Calculated properties

compound & symmetry & system & method & remark & result & measured \\
\hline
InTeS$_{2}$ & R$\bar{3}$m & - & DFT (PBEsol) & - & cell parameter a 3.770 angstrom; cell length c 24.28 angstrom; theoretical density 5.108 g/cm^3; average distance from each atom to its closest neighbor 2.609 angstrom; minimum interatomic distance 2.609 angstrom & - \\
Ca$_{4}$YSe$_{5}$ & I4/m & - & DFT (PBEsol) & - & lowest ω$_{opt}$(Γ) (< 0 if imaginary) 91.97 cm^-1 & - \\
TiNbMoAl & P4mm & silicon replacing aluminum (SiAl), 1-in-8 replacement & r2SCAN+SOC & - & average DOS within approximately ±0.4 eV of the Fermi level 0.522 states/eV per atom & - \\
Cu$_{8}$In & I4/mmm & (100) surface plane, film thickness 7.8 Å & BEEF-vdW & doubtful: it includes the strain energy of another functional's geometry & surface energy γ 1.35 J m-2 & - \\
Co3Ga3Ge & R-3m & neutral Co-on-Ge antisite, 28-atom cell & BLYP & - & average DOS within approximately ±0.4 eV of the Fermi level 0.693 states/eV per atom; near-E$_{F}$ spin polarization -19.70 %; net spin magnetic moment per cell 5.907 μB; highest spin moment of any atom 1.460 μB & - \\
LaMn$_{2}$BSi$_{2}$ & P4/mmm & neutral antisite silicon on the boron sublattice (SiB), relative to the pure elements, supercell of 24 atoms & DFT (PBEsol) & - & formation energy E$_{f}$ 1.65 eV & - \\
Mg15Y & P-6m2 & Cd substituting for Mg (site 1 of 5), 1 in 45 & DFT (r2SCAN) & - & substitution energy E$_{sub}$ -0.23 eV & - \\
Mn$_{2}$Bi$_{3}$ & - & (0001)-oriented slab, thickness of about 9 Å, with substitution of the outermost Mn by Re & DFT (PBEsol) & - & average DOS within approximately ±0.2 eV of the Fermi level 0.793 states/eV per atom; near-E$_{F}$ spin polarization -17.56 %; highest spin moment of any atom 3.156 μB & - \\
MgSnC$_{2}$O$_{6}$ & R$\bar{3}$ & neutral vacant tin site (VSn), relative to the pure elements, supercell of 40 atoms & AM05 & doubtful: it includes the strain energy of another functional's geometry & formation energy E$_{f}$ 2.22 eV & - \\
Mg$_{3}$Ir$_{2}$PdIn$_{3}$ & P$\bar{6}$2m & (10$\bar{1}$0) surface plane, film thickness 13.3 Å & hybrid DFT (HSE06) & - & average DOS within approximately ±0.2 eV of the Fermi level 0.342 states/eV per atom & - \\
Ag$_{4}$Cu & P4/nmm & - & MEAM (force field) & - & volume 15.8 A^3/atom & - \\
Mg$_{2}$Pb$_{2}$Se$_{3}$Te & P1 & neutral selenium interstitial (Se$_{i}$), relative to the pure elements, supercell of 32 atoms & rev-vdW-DF2 & doubtful: it includes the strain energy of another functional's geometry & formation energy E$_{f}$ 0.47 eV & - \\
La$_{2}$RuSi & R3m & - & r2SCAN+SOC & doubtful: the average over energy may be far from the value at the Fermi level itself, and can even change the other way & average DOS within approximately ±0.4 eV of the Fermi level 0.995 states/eV per atom & - \\
Ge$_{2}$SeTe & Pmc2$_{1}$ & freestanding sheet, number of layers: 1 & r2SCAN+rVV10 & doubtful & E$_{vac}$ − E$_{VBM}$ 4.44 eV & - \\
Mg14YMn & P-6m2 & - & DFT (PBEsol) & - & cell parameter a 6.404 angstrom; cell length c 10.13 angstrom & - \\
CaLa$_{2}$Ag$_{3}$Au$_{3}$ & P$\bar{6}$2m & - & MS-B86bl & doubtful: it includes the strain energy of another functional's geometry & mixing enthalpy with respect to P6/mmm CaLa$_{2}$Ag$_{6}$ and P6/mmm CaLa$_{2}$Au$_{6}$ -22.93 meV per atom & - \\
Sr$_{2}$CuO$_{2}$ClBr & I4mm & - & MACE-MPA-0 (machine-learned potential) & without LO-TO splitting & maximum zone-center phonon frequency (no LO-TO splitting) 479 cm^-1 & - \\
corundum-type indium oxide & - & (0001) surface plane, film thickness 9.7 Å & HLE17 & - & E$_{vac}$ − E$_{VBM}$ 7.75 eV & In2O3 (Ia-3): ionisation energy = 8.15 eV \\
Pd$_{2}$AgCu$_{3}$ & - & (101)-oriented slab, parent-cubic {310} orientation, with a thickness of about 8 Å & HISS & - & average DOS within approximately ±0.2 eV of the Fermi level 0.187 states/eV per atom & - \\
La$_{2}$Zn$_{4}$Al$_{3}$Si & C222 & gallium replacing zinc (GaZn) (site 2 of 3), 1-in-12 replacement & hybrid DFT (HSE06) & - & substitution energy E$_{sub}$ -0.31 eV & - \\
Pd$_{6}$Cu$_{2}$Ge & C2/m & - & v2-sregTM & - & average DOS within approximately ±0.2 eV of the Fermi level 0.465 states/eV per atom & - \\
GeSi$_{7}$ & Pmma & neutral antisite silicon on the germanium sublattice (SiGe), 32-atom cell, Si-rich growth conditions & WC & - & formation energy E$_{f}$ 0.04 eV & - \\
Pd$_{3}$Cu & - & (0001)-oriented slab, thickness of about 9 Å, with substitution of the outermost Cu by Mn & DFT (r2SCAN) & - & near-E$_{F}$ spin polarization -25.28 %; highest spin moment of any atom 4.252 μB & - \\
Zr$_{3}$TiCu$_{2}$Au$_{6}$ & I4mm & - & PET-OMat-S (machine-learned potential) & - & incompressibility 138 GPa & - \\